Relaxed structures from a DFT study of O on N's site next to a vacancy of N in Si3N4 (P63/m)

They can include metastable forms and reference structures, such as a clean host or a free molecule. Learned potentials proposed many of the starting structures, and made any amorphous part.

A periodic cell (N94OSi72, charge +2), relaxed in HSE06:
167
Lattice="0 -13.173 0 11.4082 -6.5865 0 -3.8027 6.5865 11.6245" pbc="T T T"
N 7.599 -8.762 0.647
N 8.623 -15.349 0.729
Si 5.401 -14.687 0.725
Si 10.024 -14.337 0.735
N 5.261 -12.951 0.709
N 1.385 -11.196 0.716
N 8.984 -11.196 0.714
Si -0.211 -10.513 0.715
Si 7.403 -10.482 0.723
N -0.007 -8.79 0.71
N 4.816 -8.764 0.729
Si 1.583 -8.11 0.734
Si 9.198 -8.102 0.727
Si 6.206 -7.743 0.742
N 1.406 -6.382 0.729
N 9.004 -6.387 0.724
N 5.175 -4.587 0.74
Si 3.583 -3.891 0.736
N 1.009 -2.168 0.718
N 3.802 -2.179 0.729
Si 2.418 -1.145 0.724
N 10.392 -17.589 2.17
Si 7.813 -15.845 2.184
N 6.228 -15.142 2.18
N 2.394 -13.373 2.176
N 9.996 -13.376 2.177
Si 5.194 -12.01 2.171
Si 9.82 -11.652 2.188
Si 2.213 -11.648 2.175
N 3.808 -10.976 2.172
N 6.595 -10.978 2.167
Si 4.006 -9.261 2.192
N 2.424 -8.555 2.182
N 10.023 -8.562 2.173
N 6.189 -6.787 2.177
Si 1.383 -5.429 2.186
Si 8.986 -5.428 2.179
Si 6.012 -5.056 2.189
N 0 -4.389 2.17
N 2.78 -4.399 2.186
N 7.604 -4.39 2.179
Si 0.207 -2.672 2.175
N 8.62 -15.345 3.635
Si 5.394 -14.685 3.63
Si 10.025 -14.326 3.635
N 5.219 -12.96 3.624
N 1.375 -11.198 3.625
N 8.981 -11.196 3.631
Si -0.212 -10.494 3.624
Si 7.396 -10.492 3.633
N -0.002 -8.777 3.627
N 4.82 -8.759 3.636
N 7.602 -8.775 3.616
Si 1.589 -8.102 3.638
Si 9.194 -8.101 3.629
Si 6.22 -7.737 3.635
N 1.417 -6.374 3.642
N 9.012 -6.378 3.631
N 5.173 -4.613 3.64
Si 3.59 -3.901 3.639
N 1.014 -2.168 3.625
Si 2.418 -1.147 3.627
N 3.801 -2.186 3.653
Si 5.185 -12.014 5.079
Si 2.21 -11.642 5.074
N 3.803 -10.976 5.088
N 6.591 -10.999 5.086
Si 4.01 -9.259 5.087
N 2.427 -8.554 5.089
N -1.41 -6.787 5.086
N 6.194 -6.789 5.091
Si 1.391 -5.424 5.094
Si 8.988 -5.429 5.084
Si -1.59 -5.063 5.086
Si 6.017 -5.064 5.082
N 0.004 -4.389 5.089
N 2.789 -4.389 5.102
N 7.604 -4.389 5.097
Si 0.203 -2.674 5.07
Si 7.813 -2.672 5.085
N -1.381 -1.97 5.082
N 6.221 -1.975 5.087
N 2.388 -0.2 5.087
N -1.022 2.182 5.081
N 8.615 -15.341 6.544
N 5.204 -12.973 6.534
N 1.373 -11.173 6.525
N 8.991 -11.196 6.543
Si -0.22 -10.478 6.528
Si 7.395 -10.513 6.544
N -0.001 -8.766 6.54
N 4.821 -8.763 6.54
N 7.599 -8.79 6.548
Si 1.598 -8.101 6.542
Si 9.188 -8.11 6.531
Si 6.221 -7.751 6.533
Si -1.384 -7.733 6.538
N 9.01 -6.383 6.539
Si 3.599 -3.894 6.546
N 1.013 -2.177 6.534
Si 5.396 -1.516 6.534
Si 2.404 -1.156 6.522
N 1.457 -6.364 6.557
N 5.18 -4.61 6.555
N 3.797 -2.175 6.619
Si 6.059 -5.095 7.946
Si 5.179 -12.049 7.994
N 3.818 -10.979 7.999
N 6.59 -11.039 8.001
Si 4.023 -9.258 7.992
N 2.427 -8.58 7.994
N -1.405 -6.79 7.993
N 6.181 -6.796 8.001
Si 1.423 -5.422 8.008
Si -1.581 -5.07 7.991
N 0.026 -4.399 8.001
N 2.83 -4.351 8.036
N 7.609 -4.397 8.015
Si 0.184 -2.698 7.955
Si 7.823 -2.675 7.993
N -1.377 -1.973 7.988
N 6.203 -2.021 7.993
N 2.332 -0.163 7.969
Si -2.405 1.144 7.993
Si 2.215 1.602 7.968
N -1.019 2.181 7.989
Si 7.402 -10.52 9.442
N 0.004 -8.776 9.446
N 4.825 -8.764 9.446
N 7.604 -8.797 9.442
Si 1.6 -8.111 9.446
Si 6.23 -7.762 9.446
Si -1.378 -7.736 9.443
N 1.457 -6.38 9.445
O 5.223 -4.66 9.446
N -2.407 -4.606 9.442
Si 3.616 -3.715 9.446
N 0.986 -2.168 9.444
Si 5.356 -1.614 9.443
Si -2.216 -1.534 9.445
Si 1.983 -0.843 9.444
N 5.129 0.116 9.442
N -2.383 0.195 9.446
N 1.365 1.957 9.445
Si -0.225 2.689 9.445
N -2.787 4.416 9.443
N 3.818 -10.979 10.891
N 6.589 -11.039 10.882
Si 4.023 -9.258 10.901
N 2.427 -8.58 10.898
N -1.404 -6.79 10.894
N 6.181 -6.796 10.89
Si 1.424 -5.422 10.882
Si -1.581 -5.07 10.894
Si 6.059 -5.095 10.947
N 0.026 -4.399 10.886
N 2.831 -4.352 10.856
N 7.609 -4.397 10.876
Si 0.184 -2.698 10.933
Si 7.822 -2.675 10.894
N -1.376 -1.972 10.901
N 6.203 -2.021 10.893
N 2.332 -0.163 10.92
Si -2.405 1.144 10.899
Si 5.178 1.124 10.89
Si 2.215 1.602 10.921
N -1.019 2.182 10.902

A periodic cell (N94OSi72), relaxed in HSE06:
167
Lattice="0 -13.173 0 11.4082 -6.5865 0 -3.8027 6.5865 11.6245" pbc="T T T"
N 8.615 -15.343 0.728
Si 5.457 -14.646 0.726
Si 10.028 -14.329 0.732
N 5.207 -12.958 0.725
N 1.352 -11.238 0.713
N 8.988 -11.179 0.738
Si -0.237 -10.513 0.722
Si 7.394 -10.472 0.731
N -0.008 -8.797 0.728
N 4.818 -8.75 0.724
N 7.589 -8.749 0.726
Si 1.583 -8.117 0.725
Si 9.189 -8.088 0.726
Si 6.203 -7.685 0.724
N 1.406 -6.396 0.726
N 8.969 -6.366 0.725
Si 4.057 -4.276 0.724
N 1.069 -2.198 0.724
O 3.904 -2.21 0.722
Si 2.456 -1.193 0.72
N 2.897 -4.495 2.13
N 10.349 -17.583 2.173
Si 7.815 -15.849 2.183
N 6.225 -15.133 2.176
N 2.449 -13.412 2.155
N 9.996 -13.376 2.183
Si 5.185 -12.006 2.186
Si 2.214 -11.673 2.152
Si 9.832 -11.646 2.186
N 3.799 -10.978 2.166
N 6.587 -10.989 2.18
Si 4.013 -9.255 2.176
N 2.421 -8.566 2.178
N 10.047 -8.54 2.169
N 6.134 -6.737 2.181
Si 1.428 -5.426 2.163
Si 8.924 -5.419 2.179
N 0.025 -4.392 2.178
N 7.539 -4.373 2.185
Si 0.222 -2.678 2.174
Si 5.879 -4.969 2.27
N 8.62 -15.348 3.634
Si 5.388 -14.697 3.639
Si 10.029 -14.331 3.633
N 5.215 -12.97 3.629
N 1.361 -11.238 3.591
N 8.983 -11.192 3.634
Si -0.222 -10.509 3.616
Si 7.395 -10.483 3.633
N 0 -8.791 3.63
N 4.82 -8.757 3.631
N 7.598 -8.764 3.617
Si 1.59 -8.105 3.629
Si 9.195 -8.096 3.625
Si 6.212 -7.711 3.627
N 1.411 -6.379 3.627
N 8.991 -6.373 3.629
Si 3.606 -3.941 3.63
N 1.025 -2.182 3.625
N 3.805 -2.213 3.593
Si 2.433 -1.175 3.623
N 5.178 -4.602 3.798
Si 2.212 -11.666 5.038
Si 5.186 -12.018 5.083
N 3.802 -10.981 5.06
N 6.589 -10.995 5.084
Si 4.014 -9.262 5.081
N 2.427 -8.559 5.082
N -1.408 -6.796 5.087
N 6.209 -6.799 5.108
Si 1.376 -5.431 5.081
Si 8.987 -5.434 5.09
Si -1.595 -5.069 5.087
N -0.007 -4.392 5.084
N 2.766 -4.401 5.089
N 7.616 -4.39 5.121
Si 0.208 -2.678 5.08
Si 7.817 -2.676 5.091
N -1.374 -1.963 5.077
N 6.234 -1.965 5.086
N 2.408 -0.219 5.064
N -1.02 2.172 5.075
Si 6.032 -5.077 5.172
N 8.622 -15.344 6.544
N 5.216 -12.97 6.533
N 1.373 -11.213 6.471
N 8.979 -11.214 6.543
Si -0.211 -10.505 6.529
Si 7.397 -10.504 6.541
N 0.003 -8.787 6.543
N 4.822 -8.764 6.538
N 7.61 -8.79 6.544
Si 1.593 -8.106 6.535
Si 9.199 -8.108 6.537
Si -1.378 -7.746 6.54
N 1.408 -6.381 6.537
N 9.016 -6.385 6.542
Si 3.592 -3.921 6.542
N 1.016 -2.178 6.531
N 3.81 -2.205 6.525
Si 5.397 -1.522 6.541
Si 2.428 -1.169 6.523
Si 6.229 -7.751 6.55
N 5.174 -4.626 6.6
Si 2.229 1.509 7.901
Si 5.185 -12.02 7.986
N 3.813 -10.977 7.957
N 6.59 -11.005 7.993
Si 4.013 -9.263 7.989
N 2.431 -8.55 7.99
N -1.398 -6.799 7.996
N 6.201 -6.8 8.008
Si 1.381 -5.43 7.99
Si -1.592 -5.074 7.995
Si 6.012 -5.074 8.034
N -0.003 -4.393 7.995
N 2.78 -4.404 8.002
N 7.6 -4.394 8.01
Si 0.211 -2.675 7.989
Si 7.815 -2.679 7.996
N -1.377 -1.977 7.991
N 6.233 -1.962 8
N 2.406 -0.214 7.963
Si -2.424 1.154 7.997
N -1.035 2.187 7.983
N 1.374 1.984 9.275
N 4.817 -8.764 9.448
Si 1.585 -8.108 9.436
Si -1.371 -7.757 9.439
N 1.41 -6.381 9.445
N 1.017 -2.17 9.441
Si -2.213 -1.52 9.445
Si 2.41 -1.127 9.445
N 5.188 0.213 9.445
Si -0.198 2.648 9.442
N -2.777 4.407 9.448
Si 7.385 -10.51 9.452
N 0.001 -8.796 9.474
N 7.606 -8.793 9.452
Si 6.227 -7.748 9.457
N -2.439 -4.65 9.453
N 5.178 -4.607 9.476
Si 3.591 -3.898 9.453
N 3.796 -2.179 9.457
Si 5.393 -1.51 9.452
N -2.388 0.206 9.451
Si 2.075 1.614 10.804
Si 5.12 -12.006 10.895
N 3.735 -10.96 10.894
N 6.547 -10.998 10.895
Si 4.011 -9.264 10.898
N 2.422 -8.547 10.9
N -1.355 -6.824 10.908
N 6.194 -6.791 10.907
Si 1.382 -5.419 10.889
Si -1.589 -5.085 10.898
Si 6.029 -5.061 10.917
N -0.004 -4.391 10.898
N 2.782 -4.402 10.906
N 7.631 -4.392 10.908
Si 0.21 -2.668 10.896
Si 7.827 -2.678 10.9
N -1.381 -1.981 10.897
N 6.245 -1.953 10.907
N 2.332 -0.152 10.89
Si -2.374 1.161 10.913
N -0.907 2.096 10.943

A periodic cell (N94OSi72, charge -1, net moment 1 μB), relaxed in HSE06:
167
Lattice="0 -13.173 0 11.4082 -6.5865 0 -3.8027 6.5865 11.6245" pbc="T T T"
N 7.61 -8.769 0.633
N 8.607 -15.356 0.731
Si 5.402 -14.67 0.721
Si 10.011 -14.35 0.742
N 5.236 -12.942 0.705
N 1.368 -11.215 0.732
N 8.99 -11.221 0.688
Si -0.216 -10.508 0.731
Si 7.404 -10.494 0.663
N 4.783 -8.741 0.718
Si 9.212 -8.098 0.689
Si 6.205 -7.743 0.696
N 1.418 -6.38 0.742
N 9.02 -6.376 0.72
N 5.183 -4.607 0.732
Si 3.603 -3.9 0.737
N 1.034 -2.183 0.733
N 3.812 -2.182 0.735
Si 2.425 -1.152 0.731
N -0.024 -8.794 0.769
Si 1.554 -8.11 0.754
N 6.604 -10.984 2.148
N 10.387 -17.588 2.187
Si 7.805 -15.851 2.184
N 6.227 -15.133 2.181
N 2.399 -13.378 2.187
N 9.99 -13.38 2.182
Si 5.198 -12.001 2.161
Si 2.214 -11.653 2.182
Si 9.813 -11.653 2.164
N 3.804 -10.973 2.176
Si 4.001 -9.255 2.175
N 2.411 -8.56 2.197
N 10.028 -8.555 2.163
N 6.192 -6.798 2.165
Si 1.385 -5.423 2.191
Si 8.984 -5.434 2.171
Si 6.012 -5.072 2.18
N -0.003 -4.39 2.181
N 2.789 -4.4 2.192
N 7.601 -4.394 2.186
Si 0.207 -2.671 2.176
N 8.617 -15.349 3.634
Si 5.395 -14.682 3.636
Si 10.021 -14.328 3.636
N 5.217 -12.957 3.617
N 1.374 -11.207 3.636
N 8.982 -11.2 3.62
Si -0.21 -10.497 3.635
Si 7.396 -10.496 3.608
N -0.004 -8.778 3.645
N 4.813 -8.76 3.629
N 7.6 -8.778 3.595
Si 1.586 -8.097 3.648
Si 9.192 -8.104 3.611
Si 6.217 -7.742 3.617
N 1.417 -6.368 3.649
N 9.012 -6.379 3.629
N 5.178 -4.619 3.639
N 1.012 -2.169 3.633
Si 2.419 -1.153 3.642
Si 3.597 -3.906 3.652
N 3.804 -2.189 3.655
Si 5.184 -12.018 5.079
Si 2.211 -11.659 5.092
N 3.799 -10.98 5.077
N 6.587 -10.999 5.062
Si 4.003 -9.265 5.081
N 2.425 -8.546 5.095
N -1.408 -6.788 5.084
N 6.186 -6.796 5.075
Si 1.397 -5.412 5.106
Si 8.987 -5.428 5.083
Si -1.589 -5.062 5.078
Si 6.008 -5.07 5.096
N 0.003 -4.384 5.085
N 2.802 -4.393 5.112
N 7.601 -4.392 5.087
Si 0.2 -2.665 5.086
Si 7.81 -2.674 5.09
N -1.393 -1.976 5.066
N 6.224 -1.967 5.089
N 2.394 -0.213 5.099
N -1.017 2.179 5.09
N 8.639 -15.356 6.531
N 5.221 -12.96 6.532
N 1.381 -11.194 6.539
N 8.974 -11.213 6.528
Si -0.2 -10.488 6.54
Si 7.389 -10.507 6.521
N 0.008 -8.769 6.542
N 4.805 -8.77 6.534
N 7.581 -8.794 6.485
Si 9.16 -8.112 6.509
Si 6.209 -7.764 6.517
Si -1.379 -7.738 6.538
N 9.021 -6.383 6.53
N 0.98 -2.153 6.545
Si 1.598 -8.083 6.552
N 1.433 -6.355 6.56
N 5.186 -4.636 6.572
Si 3.602 -3.907 6.598
N 3.809 -2.182 6.627
Si 5.41 -1.51 6.565
Si 2.403 -1.156 6.568
Si 5.194 -12.032 8.008
N 3.802 -10.988 7.988
N 6.584 -10.985 7.974
Si 4.006 -9.275 7.992
N 2.432 -8.546 7.998
N -1.415 -6.794 7.991
N 6.218 -6.834 7.972
Si 1.406 -5.373 8.012
Si -1.599 -5.069 7.989
Si 6.081 -5.119 7.982
N -0.018 -4.379 7.992
N 7.643 -4.402 7.978
N 2.755 -4.302 8.026
Si 0.128 -2.653 7.986
Si 7.827 -2.676 7.991
N -1.47 -2.008 7.956
N 6.262 -1.978 7.982
N 2.352 -0.208 8.001
Si -2.389 1.146 7.991
Si 2.211 1.51 7.999
N -0.997 2.176 7.994
Si 7.385 -10.511 9.44
N 0.01 -8.769 9.448
N 4.811 -8.768 9.445
N 7.589 -8.797 9.441
Si 1.598 -8.078 9.447
Si 6.219 -7.765 9.442
Si -1.378 -7.741 9.446
N 1.413 -6.357 9.445
O 5.399 -4.843 9.443
N -2.443 -4.633 9.443
Si 3.395 -3.281 9.443
N 0.728 -2.003 9.444
Si 5.28 -1.646 9.441
Si -2.234 -1.535 9.444
Si 2.31 -1.228 9.444
N -2.368 0.197 9.448
N 5.281 0.206 9.439
N 1.383 1.987 9.447
Si -0.195 2.687 9.449
N -2.758 4.388 9.444
Si 5.193 -12.033 10.87
N 3.802 -10.988 10.9
N 6.583 -10.986 10.904
Si 4.005 -9.275 10.898
N 2.431 -8.547 10.897
N -1.415 -6.794 10.901
N 6.218 -6.834 10.913
Si 1.406 -5.374 10.878
Si -1.598 -5.07 10.896
Si 6.081 -5.119 10.904
N -0.018 -4.38 10.894
N 7.643 -4.402 10.912
N 2.755 -4.302 10.859
Si 0.128 -2.653 10.901
Si 7.828 -2.677 10.898
N -1.47 -2.007 10.932
N 6.263 -1.979 10.899
N 2.35 -0.207 10.888
Si -2.388 1.147 10.904
Si 2.21 1.51 10.895
N -0.996 2.177 10.905

A periodic cell (N94OSi72, charge -2), relaxed in HSE06:
167
Lattice="0 -13.173 0 11.4082 -6.5865 0 -3.8027 6.5865 11.6245" pbc="T T T"
N 8.61 -15.351 0.727
Si 5.396 -14.644 0.724
Si 10.018 -14.332 0.731
N 5.261 -12.915 0.724
N 1.364 -11.198 0.717
N 8.978 -11.197 0.734
Si -0.234 -10.504 0.724
Si 7.397 -10.471 0.728
N -0.009 -8.788 0.729
N 4.848 -8.772 0.726
N 7.608 -8.766 0.726
Si 1.583 -8.086 0.727
Si 9.196 -8.09 0.725
Si 6.222 -7.685 0.725
N 1.335 -6.38 0.727
N 9.007 -6.367 0.725
Si 4.078 -5.159 0.725
N 1.042 -2.156 0.724
O 3.842 -1.969 0.72
Si 2.435 -1.136 0.72
N 10.363 -17.587 2.176
Si 7.792 -15.862 2.175
N 6.214 -15.123 2.167
N 2.389 -13.365 2.175
N 9.979 -13.379 2.182
Si 5.191 -11.991 2.18
Si 2.212 -11.64 2.165
Si 9.825 -11.65 2.181
N 3.802 -10.958 2.175
N 6.594 -10.976 2.189
Si 4.02 -9.233 2.174
N 2.421 -8.551 2.18
N 10.046 -8.546 2.175
N 6.304 -6.79 2.209
Si 1.415 -5.411 2.178
Si 8.925 -5.421 2.182
Si 5.868 -5.044 2.208
N 2.821 -4.475 2.175
N 0.001 -4.384 2.184
N 7.554 -4.383 2.203
Si 0.229 -2.676 2.171
N 8.611 -15.345 3.628
Si 5.379 -14.697 3.624
Si 10.018 -14.33 3.63
N 5.212 -12.961 3.625
N 1.367 -11.199 3.611
N 8.983 -11.208 3.637
Si -0.226 -10.503 3.622
Si 7.405 -10.493 3.639
N -0.011 -8.788 3.631
N 4.831 -8.744 3.634
Si 1.579 -8.099 3.631
Si 9.21 -8.098 3.63
Si 6.255 -7.728 3.634
N 1.362 -6.389 3.641
N 9.021 -6.376 3.639
Si 3.589 -3.939 3.583
N 1.014 -2.164 3.633
N 3.795 -2.198 3.602
Si 2.427 -1.159 3.618
N 7.626 -8.788 3.658
N 5.176 -4.603 3.759
Si 5.183 -12.017 5.079
Si 2.212 -11.653 5.054
N 3.805 -10.972 5.066
N 6.59 -10.998 5.089
Si 4.017 -9.251 5.079
N 2.427 -8.552 5.084
N -1.417 -6.794 5.087
N 6.221 -6.798 5.109
Si 1.385 -5.427 5.078
Si 8.989 -5.431 5.091
Si -1.588 -5.069 5.086
Si 6.023 -5.071 5.136
N -0.003 -4.388 5.092
N 2.773 -4.4 5.088
N 7.615 -4.389 5.119
Si 0.215 -2.674 5.083
Si 7.814 -2.676 5.083
N -1.368 -1.965 5.089
N 6.233 -1.96 5.078
N 2.404 -0.206 5.069
N -1.018 2.178 5.083
N 8.622 -15.342 6.537
N 5.215 -12.968 6.53
N 1.377 -11.206 6.491
N 8.982 -11.205 6.539
Si -0.21 -10.502 6.543
Si 7.397 -10.5 6.542
N 0.002 -8.781 6.539
N 4.821 -8.759 6.54
Si 1.591 -8.101 6.538
Si 9.201 -8.103 6.542
Si -1.38 -7.742 6.54
N 1.404 -6.377 6.54
N 9.02 -6.382 6.543
Si 3.594 -3.921 6.528
N 1.02 -2.169 6.537
N 3.81 -2.202 6.52
Si 5.398 -1.522 6.533
Si 2.433 -1.159 6.523
N 7.611 -8.787 6.553
Si 6.229 -7.745 6.55
N 5.179 -4.625 6.584
Si 2.218 1.516 7.939
Si 5.182 -12.02 7.986
N 3.811 -10.975 7.956
N 6.589 -11.003 7.99
Si 4.008 -9.261 7.993
N 2.428 -8.543 7.992
N -1.406 -6.788 7.991
N 6.194 -6.8 8.005
Si 1.382 -5.426 7.991
Si -1.589 -5.062 7.993
Si 6.018 -5.073 8.019
N 0.001 -4.382 7.993
N 2.785 -4.408 7.992
N 7.605 -4.391 8.002
Si 0.217 -2.663 7.996
Si 7.821 -2.678 7.992
N -1.375 -1.971 7.996
N 6.239 -1.963 7.986
N 2.42 -0.211 7.965
Si -2.415 1.158 8.001
N -1.029 2.19 7.985
N 1.374 1.986 9.316
N 4.808 -8.761 9.449
Si 1.575 -8.107 9.448
Si -1.378 -7.743 9.446
N 1.407 -6.371 9.447
N -2.434 -4.613 9.441
Si 3.602 -3.907 9.44
N 1.029 -2.156 9.442
N 3.824 -2.202 9.418
Si -2.223 -1.514 9.448
Si 5.407 -1.514 9.445
Si 2.453 -1.142 9.44
N -2.435 0.196 9.438
N 5.216 0.209 9.436
N -2.788 4.424 9.441
Si 7.381 -10.505 9.452
N -0.009 -8.781 9.463
N 7.596 -8.791 9.452
Si 6.216 -7.746 9.458
N 5.18 -4.623 9.463
Si -0.214 2.65 9.49
Si 5.121 -12.008 10.893
N 3.751 -10.97 10.873
N 6.561 -11.002 10.895
Si 3.988 -9.275 10.902
N 2.411 -8.536 10.905
N -1.415 -6.777 10.889
N 6.177 -6.794 10.905
Si 1.389 -5.404 10.893
Si -1.591 -5.053 10.892
Si 6.023 -5.064 10.913
N 0 -4.371 10.891
N 2.791 -4.389 10.892
N 7.607 -4.385 10.9
Si 7.835 -2.677 10.903
Si 0.218 -2.646 10.901
N -1.382 -1.967 10.899
N 6.244 -1.959 10.9
N 2.501 -0.203 10.866
Si -2.387 1.176 10.9
Si 2.065 1.543 10.867
N -0.982 2.114 10.899

A periodic cell (N94OSi72, charge -2), relaxed in HSE06:
167
Lattice="0 -13.173 0 11.4082 -6.5865 0 -3.8027 6.5865 11.6245" pbc="T T T"
Si 11.168 -17.082 0.722
Si 5.214 -15.394 0.723
N 8.613 -15.377 0.726
Si 10.001 -14.336 0.732
Si 2.293 -14.19 0.716
N 5.217 -12.939 0.722
N 1.363 -11.162 0.715
N 9.006 -11.188 0.733
Si 7.396 -10.508 0.726
N -0.018 -8.782 0.729
N 7.607 -8.787 0.724
N 4.813 -8.742 0.726
Si 1.58 -8.108 0.728
Si 9.192 -8.113 0.722
Si 6.23 -7.731 0.725
N 1.408 -6.393 0.727
N 9.006 -6.387 0.724
Si 4.289 -4.4 0.727
N 0.974 -2.125 0.721
O 3.647 -1.841 0.716
Si 5.188 -12.044 2.114
N 2.929 -4.517 2.133
N 10.36 -17.587 2.179
Si 7.781 -15.868 2.178
N 6.203 -15.184 2.178
N 9.98 -13.38 2.179
N 2.278 -13.321 2.2
Si 2.204 -11.599 2.175
Si 9.849 -11.649 2.179
N 3.799 -10.959 2.196
N 6.592 -10.982 2.186
Si 4.015 -9.256 2.183
N 2.419 -8.556 2.184
N 10.027 -8.564 2.182
N 6.223 -6.82 2.206
Si 1.472 -5.416 2.161
Si 8.939 -5.433 2.177
Si 5.902 -5.081 2.24
N 0.043 -4.396 2.175
N 7.55 -4.408 2.179
Si 0.212 -2.678 2.171
N 8.61 -15.356 3.625
Si 5.383 -14.683 3.596
Si 10.009 -14.329 3.628
N 5.204 -12.961 3.617
N 1.363 -11.16 3.626
N 8.996 -11.201 3.628
Si -0.232 -10.49 3.629
Si 7.401 -10.506 3.625
N -0.016 -8.775 3.633
N 4.817 -8.753 3.646
Si 1.582 -8.099 3.634
Si 9.196 -8.108 3.634
Si 6.235 -7.751 3.65
N 1.402 -6.379 3.631
N 9.011 -6.381 3.637
Si 3.615 -3.936 3.597
N 1.015 -2.184 3.626
N 3.79 -2.194 3.58
Si 2.412 -1.152 3.606
N 7.615 -8.793 3.658
N 5.182 -4.636 3.765
Si 5.181 -12.022 5.062
Si 2.205 -11.65 5.053
N 3.799 -10.977 5.08
N 6.59 -11.003 5.082
Si 4.005 -9.261 5.089
N 2.42 -8.552 5.091
N -1.424 -6.796 5.084
N 6.221 -6.808 5.116
Si 1.387 -5.428 5.078
Si 8.987 -5.433 5.092
Si -1.59 -5.07 5.081
Si 6.027 -5.083 5.149
N -0.003 -4.394 5.085
N 2.776 -4.398 5.078
N 7.613 -4.393 5.115
Si 0.212 -2.681 5.079
Si 7.801 -2.675 5.079
N -1.371 -1.967 5.088
N 6.224 -1.96 5.069
N 2.388 -0.207 5.063
N -1.024 2.179 5.087
N 8.616 -15.347 6.533
N 5.211 -12.968 6.525
N 1.369 -11.209 6.494
N 8.979 -11.205 6.53
Si -0.214 -10.498 6.545
Si 7.393 -10.505 6.534
N -0.005 -8.779 6.544
N 4.813 -8.763 6.547
Si 1.587 -8.098 6.547
Si 9.197 -8.107 6.542
Si -1.389 -7.742 6.54
N 1.404 -6.374 6.539
N 9.021 -6.382 6.546
Si 3.592 -3.921 6.531
N 1.017 -2.176 6.53
N 3.807 -2.204 6.511
Si 5.395 -1.52 6.521
Si 2.428 -1.164 6.512
N 7.607 -8.791 6.554
Si 6.224 -7.754 6.558
N 5.177 -4.628 6.586
Si 2.221 1.504 7.927
Si 5.179 -12.022 7.979
N 3.807 -10.979 7.964
N 6.583 -11.002 7.984
Si 3.994 -9.261 7.998
N 2.417 -8.544 8
N -1.423 -6.788 7.989
N 6.19 -6.802 8.01
Si 1.381 -5.432 8.004
Si -1.595 -5.059 7.987
Si 6.016 -5.075 8.022
N -0.003 -4.389 7.979
N 2.787 -4.413 7.991
N 7.604 -4.398 7.999
Si 0.209 -2.674 7.988
Si 7.816 -2.682 7.988
N -1.378 -1.971 7.993
N 6.234 -1.966 7.979
N 2.418 -0.221 7.958
Si -2.413 1.158 8.005
N -1.028 2.193 7.996
N 1.377 1.951 9.313
Si 7.375 -10.493 9.441
N 1.4 -6.371 9.45
N -2.437 -4.573 9.421
Si 3.598 -3.919 9.449
N 1.017 -2.166 9.431
N 3.813 -2.206 9.413
Si -2.22 -1.515 9.448
Si 5.394 -1.522 9.433
Si 2.435 -1.164 9.424
N -2.396 0.206 9.45
N 5.205 0.204 9.434
N -2.789 4.404 9.439
N -0.015 -8.777 9.482
N 4.805 -8.77 9.453
N 7.591 -8.779 9.452
Si 1.578 -8.093 9.474
Si -1.394 -7.735 9.45
Si 6.207 -7.746 9.462
N 5.192 -4.616 9.468
Si -0.19 2.654 9.479
Si 2.097 1.505 10.837
Si 5.134 -12.02 10.895
N 3.745 -10.995 10.899
N 6.558 -11.003 10.89
Si 3.976 -9.281 10.9
N 2.398 -8.598 10.892
N 6.179 -6.794 10.909
N -1.527 -6.733 10.857
Si 6.046 -5.064 10.913
Si -1.599 -5.011 10.877
N -0.004 -4.372 10.869
N 2.788 -4.394 10.889
N 7.648 -4.396 10.904
Si 0.213 -2.669 10.893
Si 7.817 -2.678 10.896
N -1.383 -1.971 10.897
N 6.225 -1.977 10.887
N 2.42 -0.233 10.868
Si -2.33 1.171 10.919
N -0.875 2.074 10.942
Si 1.385 -5.456 10.955
